Simulation summary

When Li3MnAl2O6 (P-1, No. 2) is calculated with hybrid DFT (HSE06), the calculated least direct gap is 3.68 eV.